{"compound": "H-covered Si(001)-2×1", "system": "reaction GeH3(g) + H* → GeH4(g) (abstraction by a radical) at a surface Ge atom next to Si, 2.36 nm² cell", "method": "r²SCAN+rVV10", "remark": "this method missed its lab check on barriers; a barrierless path may exist", "activation barrier (from the adsorbed state) [eV]": 0.02, "transition-state energy (relative to the separated reactants) [eV]": -0.19, "reverse barrier (from the adsorbed products) [eV]": 0.50, "overall barrier (largest rise from any state to a later one, desorption included) [eV]": 0.15}
{"compound": "NiSi (nickel monosilicide)", "space_group": "Pnma", "system": "C(i) defect, most stable position, C coordination: 3 Si + 3 Ni", "method": "r2SCAN meta-GGA", "Bader charge of C [e]": -2.00, "Bader volume of C [Å³]": 11.1}
{"compound": "cubic zinc-blende AlN with 8.33% of the cations substituted by B and 8.33% by Y", "system": "zero external stress, random alloy modelled by one Al40B4Y4N48 SQS", "method": "r2SCAN meta-GGA", "remark": "not checked against measurements", "energy relative to the wurtzite phase [meV per formula unit]": 53.3}
{"compound": "α-In2Se3-type monolayer of AlGaSSe2 with Se-Al-S-Ga-Se stacking from the bottom", "system": "polar initial geometry, 4-coordinated metal lower and 6-coordinated metal upper, then relaxed", "method": "r²SCAN+rVV10", "remark": "the polar form has no barrier to reversal; another form is lower than the polar one", "lattice constant [Å]": 3.729}
{"compound": "rutile titanium dioxide", "system": "Os(Ti) defect, total magnetization (μB): 1 for q = -1, 0 for q = -2", "method": "r2SCAN meta-GGA", "remark": "the spin is unsure; depends on the cell's size; the host also self-traps holes; such barriers missed their lab check, and real ones can be far lower", "classical capture barrier from the configuration-coordinate curves (hole capture at charge -2) [eV]": 2.36, "Marcus capture barrier (hole capture at charge -2) [eV]": 1.91}
{"compound": "solid Fe(C5H4I)(C5H5) (C5H4I has SMILES Ic1cc[cH-]c1)", "system": "molecular crystal, space group Pc, 4 formula units per primitive cell", "method": "rev-vdW-DF2", "remark": "this method missed its lab check on differences between like compounds", "change in zero-point energy on sublimation [kJ/mol]": -1.8}
{"compound": "V at the coincidence interface of Cu(111) with Ru(0001)", "system": "substituting on the most compressed Cu site, one solute atom per 0.72 nm², matched at 13:12 surface cells, rotated by 16.1°, Ru strained by -2.7% and -2.7%", "method": "r2SCAN meta-GGA", "remark": "not checked against measurements; an idealized interface, with no sites tried inside the Ru", "segregation energy from a substitutional site in bulk Cu (negative if bound) [eV]": 0.01}
{"compound": "decomposition of Si3H8* to SiH3SiHSiH3* + H* over silicon-terminated NiSi2(111) with preadsorbed nickel (15.6 atoms/nm²)", "system": "A = 1.15 nm²", "method": "rev-vdW-DF2", "remark": "the barrier may be far too high, as the path may not begin at the reactant's lowest pose", "Si-H distance in the transition state (breaking bond) [Å]": 2.57, "magnitude of the transition state's imaginary frequency (rigid slab) [cm-1]": 223, "net Bader charge on the adsorbate in the transition state [e]": -0.03, "zero-point correction to the forward barrier [eV]": -0.01}
{"compound": "Si2N2O", "space_group": "Cmc21", "system": "Al on Si's site next to P on Si's site, charge +1, spin 1/2, about C1 symmetry, nucleus: N with 2 Si at 1.76 to 1.77 Å and 1 Al at 1.92 Å, with the most spin", "method": "HSE06 hybrid DFT", "isotropic ¹⁴N hyperfine coupling a [MHz]": 24.5, "axial ¹⁴N hyperfine coupling b (A∥ = a + 2b) [MHz]": 36.4, "quadrupole coupling eQVzz/h of ¹⁴N [MHz]": 4.51, "field-gradient asymmetry η": 0.36, "net spin on the atom (in its Voronoi cell) [electrons]": 0.768, "net s spin on the atom (in its PAW sphere) [electrons]": 0.018}
{"compound": "gaseous V(NCO)4", "system": "name: tetrakis(isocyanato)vanadium", "method": "ωB97X-D3(BJ)", "zero-point energy [eV]": 1.460}
{"compound": "beta-silicon nitride", "system": "Na(i) defect, net charge +1 e", "method": "GGA-PBEsol", "remark": "rough, as an atom is too loosely held to be harmonic", "stretching force constant between Na and N (the 6 nearest N) [eV/Å²]": 0.4}
{"compound": "clean Cu(111)", "system": "C atom (bonded to 3 H and O) of intact adsorbed OCH3, surface concentration Γ = 1.14 nm⁻²", "method": "RPBE ΔSCF on r²SCAN+rVV10 geometries", "remark": "not checked against measurements", "core-level C 1s binding-energy shift (relative to C bonded to 4 H in gaseous CH4, after adding the adsorbate-free surface's work function) [eV]": -0.41}
{"compound": "BAs (boron arsenide)", "space_group": "F-43m", "system": "under isotropic tensile stress", "method": "GGA-PBEsol", "hydrostatic tensile stress (at 12% mean linear strain) [GPa]": 23.1, "hydrostatic tensile stress (at 14% mean linear strain) [GPa]": 23.7, "hydrostatic tensile stress (at 16% mean linear strain) [GPa]": 23.9, "hydrostatic tensile stress (at 18% mean linear strain) [GPa]": 23.6, "hydrostatic tensile stress (at 20% mean linear strain) [GPa]": 23.2}
{"compound": "θ-Al2O3", "space_group": "C2/m", "system": "Si on Al's site next to Si on Al's site, charge +1, spin 1/2, on the Al site with 4 O at a mean 1.77 Å and the Al site with 4 O at a mean 1.77 Å, about Cs symmetry, nucleus: O with 1 Si at 1.67 Å and 2 Al at 1.92 Å, 1.67 Å from the atom with the most spin, mean of 2 alike", "method": "HSE06 hybrid DFT", "remark": "this charge is never the stable one", "isotropic ¹⁷O hyperfine coupling a [MHz]": -70.4, "axial ¹⁷O hyperfine coupling b (A∥ = a + 2b) [MHz]": -7.24, "net spin on the atom (in its Voronoi cell) [electrons]": 0.057, "net s spin on the atom (in its PAW sphere) [electrons]": 0.008, "net p spin on the atom (in its PAW sphere) [electrons]": 0.031}
{"compound": "amorphous SiO2 with an amorphous HfO2 overlayer", "system": "Hf atom (bonded to 6 O at 1.92 to 2.58 Å; 2.2 Å from the defect's centre; 4.7 Å into the amorphous HfO2 from the other interface) at an O vacancy (charge +2; 5.5 Å into the amorphous HfO2 from the interface) in a stack", "method": "PBEsol ΔSCF on HSE06 geometries", "remark": "atoms' shifts narrowly missed their lab check; one small model of the interface; the frozen core made Hf's shifts 21% too large in test molecules", "core-level Hf 4f binding-energy shift (relative to the mean line inside the amorphous HfO2 without the defect) [eV]": 0.21, "initial-state part of the Hf 4f shift (relative to the mean line inside the amorphous HfO2 without the defect) [eV]": 0.21, "final-state (screening) part of the Hf 4f shift (relative to the mean line inside the amorphous HfO2 without the defect) [eV]": 0.00}
{"compound": "wurtzite GaN", "space_group": "P63mc", "system": "In on Ga's site next to a vacancy of Ga, charge -1, spin 1, about Cs symmetry", "method": "PBEsol on HSE06 geometries", "net spin on all the Ga atoms [electrons]": 0.01, "net spin on all the In atoms [electrons]": 0.00, "net spin on all the N atoms [electrons]": 1.99}
{"compound": "amorphous form of Ga2O3", "system": "O atom (bonded to 3 Ga at 1.81 to 2.25 Å), undefected host, quenched structure no. 8", "method": "HSE06 on r²SCAN geometries", "remark": "such values missed their lab check; a learned potential made the glass", "quadrupole coupling C_Q of ¹⁷O [MHz]": 5.78}
{"compound": "ZrO2(-111) (monoclinic, hydroxylated, bridging OH at 4.5 nm⁻²)", "system": "surface O atom (bonded to 3 Zr, and to Zr of the adsorbate; 0.8 Å below the adsorbate-free surface's top heavy atom) beside the adsorbed product of the step O-Zr(C5H5)(NMe2)2* + O3 → O-Zr(C5H5)(NMe2)(NMeCH2-OOOH)* (earlier: ZrCp(NMe2)3 binds at O-H and loses NMe2 as HNMe2), surface concentration Γ = 0.75 nm⁻²", "method": "r²SCAN on r²SCAN+rVV10 geometries", "remark": "the product may have lower forms", "Bader charge of O (ground state) [e]": -1.36, "Bader charge of O (with the core hole, counting its charge) [e]": -0.84}
{"compound": "interstitial O at the coincidence interface of C54 TiSi2(001) with bcc Ta(110)", "system": "one solute per 1.18 nm² of interface, 6:15 commensurate surface cells, twist angle 10.7°, in-plane strains of 1.6% and 0.2% in Ta, axes chosen so that a < b < c", "method": "RPBE", "remark": "the same calculation in r2SCAN missed its lab check; an idealized interface, with no sites tried inside the Ta; the conductor would break within itself first", "Rice-Wang change in the work of separation per solute atom (negative if embrittling) (solute on the TiSi2 fracture surface) [eV]": -0.59}
{"compound": "Cl/Os(0001) (single adatom)", "method": "RPBE", "remark": "not checked against measurements", "adsorption energy from the free atom (negative if bound) [eV]": -3.118}
{"compound": "amorphous La2O3 network", "system": "reaction La-O + H2O → La-OH + H-O of one molecule with one La-O bond, one typical site: 2.35 Å bond, attacked La with 6 O neighbors, leaving O with 4 La neighbors, angles to the bond 92°, 100° and 159°", "method": "r²SCAN+rVV10", "remark": "a learned potential made the glass", "calculated gap of the cell at Γ (before the molecule comes) [eV]": 3.77}
{"compound": "TiSi (titanium monosilicide)", "space_group": "Pnma", "system": "bound Br–vacancy pair, with the vacancy on the Si site,, Br adjacent to 5 Ti and 2 Si, including the cost of creating the vacancy, HBr as Br source with H2 as by-product, elemental reservoir for the removed Si", "method": "PBEsol on rescaled r²SCAN geometries", "remark": "not checked against measurements", "solution energy (without zero-point energy) [eV]": 3.22, "solution energy (with zero-point energy from r2SCAN) [eV]": 3.23}
{"compound": "bare GaAs(110)", "system": "Si atom (in SiH3; bonded to 3 H, and to As of the surface) of the adsorbed product of the step SiH3(NiPr2) → SiH3* + NiPr2*, coverage 0.74 per nm²", "method": "r²SCAN ΔSCF on r²SCAN+rVV10 geometries", "remark": "its lab check passed, but had no case like this; the product may have lower forms", "core-level Si 2p3/2 binding energy (from the vacuum level of the adsorbate-free surface, calibrated to one measured line) [eV]": 105.45}
{"compound": "bare Co(0001)", "system": "ordered monolayer of the thiol C6H5F9S (R-SH → RS* + ½ H2, R = 1H,1H,2H,2H-perfluorohexyl), 3.17 molecules per nm², 1 per cell", "method": "BEEF-vdW on rev-vdW-DF2 geometries", "remark": "this kind of calculation missed its lab check; such changes were mostly too negative", "change in work function on coating [eV]": -0.52}
{"compound": "α-cristobalite SiO2(101) surface with 4.9 single silanol groups per nm²", "system": "loss peak (mostly the O-H stretch of hydrogen-bonded OH bonded to Si) in the infrared difference spectrum (after less before, reacting groups only, field normal to the surface, 20 cm-1 line width) of the step O-Ru(EtCp)* + N2H4 → O-Ru(NHNH2)* + EtCpH (earlier: Ru(EtCp)(dmpd) binds at O-H and loses dmpd as Hdmpd; dmpd = 2,4-dimethylpentadienyl), simulation cell of 1.6 nm²", "method": "r²SCAN+rVV10", "remark": "not checked against measurements; the product may have lower forms", "infrared intensity lost (per cell, as that of one line of the same height) [km/mol]": 7.2}
{"compound": "gas-phase dissociation W(CO)4(thf)⁻ → W(CO)4⁻ + THF", "system": "thf: tetrahydrofuran", "method": "ωB97M-V//ωB97X-D3(BJ)", "remark": "not checked against measurements", "dissociation energy at 0 K [eV]": 0.69}
{"compound": "diamond-cubic Ge", "space_group": "Fd-3m", "system": "interstitial Ti, at the measured lattice, charge +1, spin 3/2, about Td symmetry, nucleus: Ge with 4 Ge at 2.44 to 2.52 Å and 1 Ti at 2.88 Å, 2.88 Å from the atom with the most spin, mean of 6 alike", "method": "r²SCAN on HSE06 geometries", "remark": "the isotropic part lacks core polarization", "isotropic ⁷³Ge hyperfine coupling a [MHz]": -1.04, "axial ⁷³Ge hyperfine coupling b (A∥ = a + 2b) [MHz]": -1.56}
{"compound": "one Pd-for-Si substitution 4.4 Å deep in tetragonal WSi2(112) with Si termination", "method": "rev-vdW-DF2", "height of Pd above the clean surface's top atoms [Å]": -4.32, "displacement of Pd from the lattice site [Å]": 0.12, "distance from Pd to the nearest Si [Å]": 2.53, "distance from Pd to the nearest W [Å]": 2.67, "Bader charge of Pd [e]": -0.68, "largest displacement of a host atom [Å]": 0.37}
{"compound": "the first transition state in the aqueous cleavage of the Ge-Si bond of GeH2(SiH3)-SiH3 (a cluster model of SiGe) by F⁻", "system": "4 further explicit waters, etchant at 1 mol/L, direct path with no adduct; at this point: Ge-F forms, Ge-O forms and Ge-Si breaks", "method": "B3LYP-D4/C-PCM", "Ge-Si distance (bond to the leaving group) [Å]": 4.103, "magnitude of the imaginary frequency [cm-1]": 88}
{"compound": "bare monoclinic HfO2(001)", "system": "Ru atom (bonded to 4 O, and to O of the surface) of intact adsorbed RuO4, coverage 0.95 per nm²", "method": "r²SCAN ΔSCF on r²SCAN+rVV10 geometries", "remark": "not checked against measurements; the surface is metastable, as it has a lower form; a bond of the surface opens; less sure, as electrons probably drifted into a level that the hole pulls down; less sure for a transition metal in a compound", "core-level Ru 3d5/2 binding-energy shift (relative to Ru bonded to 4 O in gaseous RuO4) [eV]": -4.31, "final-state (screening) part of the Ru 3d5/2 shift (relative to Ru bonded to 4 O in gaseous RuO4) [eV]": -2.37}
{"compound": "the gas-phase dissociative electron attachment e⁻ + NbCl4(NEtMe) → NbCl4 + NEtMe⁻", "method": "PBE0-D3(BJ)//ωB97X-D3(BJ)", "remark": "not checked against measurements", "thermochemical threshold energy at 0 K [eV]": 1.93}
{"compound": "zinc-blende aluminum arsenide", "space_group": "F-43m", "system": "Cr(Al) defect, total magnetization (μB): 3 for q = 0, 4 for q = -1", "method": "HISS", "remark": "from an extrapolated curve; such barriers missed their lab check, and real ones can be far lower", "classical capture barrier from the configuration-coordinate curves (hole capture at charge -1) [eV]": 0.73}